First-principles data

[PBEsol on HSE06 geometries] magnesium oxide (No. 225), V_Mg, charge -1, spin 1/2, about C4v symmetry, nucleus: Mg with 6 O at 2.01 to 2.22 Å, 2.22 Å from the atom with the most spin (remark: HSE06, which gave the structure, may spread the hole too far): quadrupole coupling eQVzz/h of ²⁵Mg = 2.33 MHz, net spin on the atom (in its Voronoi cell) = 0.006 electrons